Computed values

gaseous [In(OiPr)3]2 was studied in PBE0-D3(BJ), where its smallest In-O interatomic distance, central atom to ligand equals 1.990 Å, its longest In-O bond length, centre to ligand equals 2.130 Å, its IAO net atomic charge on the central indium atom equals 1.26 e, its central-atom In charge from Bader charge analysis equals 1.89 e and its r(M···M) between the two central atoms equals 3.298 Å. gaseous In(O2CH)2⁻ (singlet, anion of: bis(formato)indium) was studied in ωB97X-D3(BJ), where its length of the shortest bond between central In and ligand O equals 2.333 Å, its longest centre–ligand distance r_max(In–O) equals 2.693 Å, its min ∠O-In-O equals 52 degrees and its widest O–In–O angle equals 120 degrees. gaseous In(OH)3⁺ (doublet, cation of: trihydroxoindium) was studied in ωB97X-D3(BJ), where its length of the shortest bond between central In and ligand O equals 1.900 Å, its longest centre–ligand distance r_max(In–O) equals 2.314 Å, its min ∠O-In-O equals 90 degrees and its widest O–In–O angle equals 177 degrees.